Computed values

AMSET without the carriers' screening of phonons (r2SCAN's bands fitted to HSE06's, with spin-orbit coupling) run on CdZn2Se3 [Cc] finished: share of polar phonons in the pure crystal's scattering of electrons at 900 K = 95 %, ratio of the best axis's peak power factor with electrons at 900 K by AMSET to the worst axis's at that doping = 1.0, peak power factor with electrons at 900 K by AMSET along the best axis = 4.9 μW/(cm K²), conductivity with 10¹⁹ electrons per cm³ at 900 K by AMSET = 122 S/cm, mobility with 10¹⁹ electrons per cm³ at 900 K by AMSET = 76 cm²/(V s)
AMSET without the carriers' screening of phonons (r2SCAN's bands fitted to HSE06's, with spin-orbit coupling) run on ScGaO3 [P63cm] finished: share of polar phonons in the pure crystal's scattering of electrons at 900 K = 99 %, ratio of the best axis's peak power factor with electrons at 900 K by AMSET to the worst axis's at that doping = 1.2, peak power factor with electrons at 900 K by AMSET along the best axis = 2.6 μW/(cm K²), conductivity with 10¹⁹ electrons per cm³ at 900 K by AMSET = 15 S/cm, mobility with 10¹⁹ electrons per cm³ at 900 K by AMSET = 9 cm²/(V s)
AMSET without the carriers' screening of phonons (r2SCAN's bands fitted to HSE06's, with spin-orbit coupling) run on MgZn4Se5 [P3m1] finished: share of polar phonons in the pure crystal's scattering of electrons at 900 K = 95 %, ratio of the best axis's peak power factor with electrons at 900 K by AMSET to the worst axis's at that doping = 2.9, peak power factor with electrons at 900 K by AMSET along the best axis = 5.0 μW/(cm K²), conductivity with 10¹⁹ electrons per cm³ at 900 K by AMSET = 85 S/cm, mobility with 10¹⁹ electrons per cm³ at 900 K by AMSET = 53 cm²/(V s)
AMSET without the carriers' screening of phonons (r2SCAN's bands fitted to HSE06's, with spin-orbit coupling) run on rock-salt lithium chloride [Fm-3m] finished: share of polar phonons in the pure crystal's scattering of electrons at 900 K = 96 %, ratio of the best axis's peak power factor with electrons at 900 K by AMSET to the worst axis's at that doping = 1.0, peak power factor with electrons at 900 K by AMSET along the best axis = 5.1 μW/(cm K²), conductivity with 10¹⁹ electrons per cm³ at 900 K by AMSET = 6 S/cm, mobility with 10¹⁹ electrons per cm³ at 900 K by AMSET = 4 cm²/(V s)
AMSET without the carriers' screening of phonons (r2SCAN's bands fitted to HSE06's, with spin-orbit coupling) run on ordered Ba₀.₇₅Sr₀.₂₅MoO₄ [P1] finished: share of polar phonons in the pure crystal's scattering of electrons at 900 K = 98 %, ratio of the best axis's peak power factor with electrons at 900 K by AMSET to the worst axis's at that doping = 2.8, peak power factor with electrons at 900 K by AMSET along the best axis = 0.5 μW/(cm K²), conductivity with 10¹⁹ electrons per cm³ at 900 K by AMSET = 0.00 S/cm, mobility with 10¹⁹ electrons per cm³ at 900 K by AMSET = 0.0 cm²/(V s)
AMSET without the carriers' screening of phonons (r2SCAN's bands fitted to HSE06's, with spin-orbit coupling) run on Ga₃LaBaO₇ [Cmm2] finished: share of polar phonons in the pure crystal's scattering of electrons at 900 K = 99 %, ratio of the best axis's peak power factor with electrons at 900 K by AMSET to the worst axis's at that doping = 1.2, peak power factor with electrons at 900 K by AMSET along the best axis = 2.1 μW/(cm K²), conductivity with 10¹⁹ electrons per cm³ at 900 K by AMSET = 10 S/cm, mobility with 10¹⁹ electrons per cm³ at 900 K by AMSET = 7 cm²/(V s)
AMSET without the carriers' screening of phonons (r2SCAN's bands fitted to HSE06's, with spin-orbit coupling) run on chalcopyrite zinc silicon arsenide [I-42d] finished: share of polar phonons in the pure crystal's scattering of electrons at 900 K = 87 %, ratio of the best axis's peak power factor with electrons at 900 K by AMSET to the worst axis's at that doping = 1.1, peak power factor with electrons at 900 K by AMSET along the best axis = 76.1 μW/(cm K²), conductivity with 10¹⁹ electrons per cm³ at 900 K by AMSET = 130 S/cm, mobility with 10¹⁹ electrons per cm³ at 900 K by AMSET = 81 cm²/(V s)
AMSET without the carriers' screening of phonons (r2SCAN's bands fitted to HSE06's, with spin-orbit coupling) run on B₂CS [I-42d] finished: share of polar phonons in the pure crystal's scattering of electrons at 900 K = 62 %, ratio of the best axis's peak power factor with electrons at 900 K by AMSET to the worst axis's at that doping = 6.1, peak power factor with electrons at 900 K by AMSET along the best axis = 52.2 μW/(cm K²), conductivity with 10¹⁹ electrons per cm³ at 900 K by AMSET = 82 S/cm, mobility with 10¹⁹ electrons per cm³ at 900 K by AMSET = 51 cm²/(V s)
AMSET without the carriers' screening of phonons (r2SCAN's bands fitted to HSE06's, with spin-orbit coupling) run on MoGa₂O₆ [P4₂/mnm] finished: share of polar phonons in the pure crystal's scattering of electrons at 900 K = 99 %, ratio of the best axis's peak power factor with electrons at 900 K by AMSET to the worst axis's at that doping = 4.2, peak power factor with electrons at 900 K by AMSET along the best axis = 5.6 μW/(cm K²), conductivity with 10¹⁹ electrons per cm³ at 900 K by AMSET = 6 S/cm, mobility with 10¹⁹ electrons per cm³ at 900 K by AMSET = 4 cm²/(V s)